First-principles data

harmonic transition-state theory on r2SCAN+rVV10//rev-vdW-DF2 run on surface reaction CH3F_ads → CH3_ads + F_ads on RhAl(110), Al/Rh termination (remark: the same calculation in rev-vdW-DF2 missed its lab check on barriers) finished: log₁₀ of the forward rate constant kf (s⁻¹) at 200 °C = 5.9, log₁₀ of the forward rate constant kf (s⁻¹) at 300 °C = 7.2, log₁₀ of the forward rate constant kf (s⁻¹) at 400 °C = 8.2, log10 of the reverse rate constant in s⁻¹ at 300 °C, per site at unit coverages = -4.5, reactive sticking coefficient at 300 °C (log10) = -4.9
harmonic transition-state theory on r2SCAN+rVV10//rev-vdW-DF2 run on the reaction SiH3OC(CH3)(CHC(CH3)(O))* → acac* + SiH3* on Co/Si-terminated CoSi(100), acac: acetylacetonate (remark: the same calculation in rev-vdW-DF2 missed its lab check on barriers; it probably has a faster way to split; the slab's lower magnetic state isn't used) finished: log10 of the reverse rate constant in s⁻¹ at 300 °C, per site at unit coverages = 2.6, reactive sticking coefficient at 300 °C (log10) = 0.0
rev-vdW-DF2 run on Si(100)-2×1 saturated with one OH and one H per dimer (OH groups aligned on one side of the row), band of the Hf-O stretch of O bonded to Hf and Si (mixed with the motion of the slab's own bonds; Si-O stretch of O bonded to Hf and Si; one mode per cell) at the reacting site after the step O-H* + HfCl4 → O-HfCl3* + HCl, supercell cross-section 1.2 nm² (remark: the product may have lower forms; less sure, as it couples to atoms that were held) finished: harmonic vibrational frequency = 464 1/cm
r2SCAN+rVV10 run on wurtzite Al0.67Sc0.33N with Ca on 8.33% of the cation sites and Hf on 8.33% of the cation sites, stress-free, one quasi-random Al24Sc16Hf4Ca4N48 cell finished: Q_Bader(Al), mean = 2.49 e, Q_Bader(Sc), mean = 1.88 e, Q_Bader(Hf), mean = 2.32 e, Q_Bader(Ca), mean = 1.43 e, Q_Bader(N), mean = -2.18 e
rev-vdW-DF2 run on a single Co adatom on monolayer 1T-SnS2 (remark: the same calculation in r2SCAN+rVV10 missed its lab check on metal adatoms) finished: E_ads (vs. isolated atom, negative = bound) = -4.508 eV
transition-state theory on optB88-vdW//r2SCAN+rVV10 run on bare C54-TiSi2(001), reaction Hf(NMe2)4 → Hf(NMe2)3* + NMe2* (Hf(NMe2)4 = tetrakis(dimethylamido)hafnium) at a full inhibitor layer of pyridine (bound by pyridine → C5H4N* + H*; 3.8 per nm²), less one molecule per cell,, 1.57 nm² cell, gas at 10 Pa (remark: not checked against measurements; an unconfirmed saddle; the inhibitors move aside, over an unknown barrier; the slab has a lower form; with estimated vibrations) finished: log10 of the surface reaction rate constant relative to the adsorbed state, k in s⁻¹, T = 250 °C = -21.4
r²SCAN run on N dangling bond (backed by three Ga) with O in place of the N near the interface of Si3N4 on the polar faces of GaN, 1.0 Å into the GaN from its (000-1) nitrogen-face interface with Si3N4 (interface 2) (remark: one site in one model; not checked against measurements) finished: passivation reaction energy (negative if exothermic) exchanging atoms with O2 molecules and N2 molecules (Fermi level at mid-gap of GaN) = -3.91 eV
harmonic transition-state theory on optB88-vdW//rev-vdW-DF2 run on *AlH(CH3)2Cl → *AlH(CH3)Cl + *CH3 on the Al-terminated (110) facet of Al3Ti (remark: the same calculation in rev-vdW-DF2 missed its lab check on barriers; the saddle is mainly another motion than the bond's breaking) finished: log₁₀ of the forward rate constant kf (s⁻¹) at 200 °C = 9.4, log₁₀ of the forward rate constant kf (s⁻¹) at 300 °C = 9.9, log₁₀ of the forward rate constant kf (s⁻¹) at 400 °C = 10.3, log10 of the reverse rate constant in s⁻¹ at 300 °C, per site at unit coverages = 7.9
PBEsol run on Al at the [1-10] Σ19 (116) symmetric tilt grain boundary in bcc Mo, Γ = 1/0.61 atoms/nm² (remark: only its sign in r2SCAN was checked against measurements) finished: Rice-Wang change in work of separation per solute atom, solute left in its as-cleaved position (negative if embrittling) = -0.55 eV
PW6B95-D3(BJ)//ωB97X-D3(BJ) run on pre-reaction complex of the gas-phase silylation AlCl3 + SiHCl3 → Al(SiCl3)Cl2 + HCl, singlet spin state (remark: not checked against measurements) finished: H(298 K) − ΣH(free reactants, 298 K) = -39.0 kJ/mol
HSE06-D3//r2SCAN+rVV10 run on HCOOH adsorbed on a free monolayer of WSe2, coverage 0.66 per nm², intact (remark: not checked against measurements) finished: adsorption energy (negative if bound) = -0.30 eV
ωB97M-V//ωB97X-D3(BJ) run on gas-phase release of a singly charged hydrogen cation from CH2FI⁺ to form CHFI (remark: not checked against measurements) finished: energy of dissociation at 0 K = 8.01 eV